cubic Zr2LaBaO6 (Fm-3m) was studied in LDA, where its formation energy equals -3.5 eV atom⁻¹.

hexagonal NbTaC2 (P-6m2) (+0.8% biaxial strain in the (0001) plane) was studied in PET-OMat-S (machine-learned potential), where its min. optical phonon freq. at Γ (imag. as negative) equals 184.2 1/cm.

A sheet of ReMoO6 was studied in PBEsol, where its DOS within ~0.2 eV of E_F equals 0.211 states/eV per atom.

Within HSE06@PBE, monoclinic AlInO3 (C2/m) is found to have a theoretical E_g^dir of 3.821 eV.

monoclinic VHf2N3 (P2_1/m) (spins ferromagnetic) was studied in revTPSS, where its theoretical band gap equals 0.0 eV.

wurtzite BAs (+1% biaxial strain in the (0001) plane) was studied in GFN1-xTB (tight binding), where its total energy per atom referenced to zero strain equals 3.327 meV/atom and its average in-plane stress (tensile positive) equals 3.970 GPa.

Within PBE, cubic GaIn3P4 (P-43m) (-3% uniaxial strain along [110]) is found to have a total energy per atom referenced to zero strain of 6.896 meV/atom and a σ (uniaxial, tension positive) of -2.953 GPa.

rhombohedral PbGeCl4 (R-3m) was studied in WC, where its volume equals 25 A^3/atom.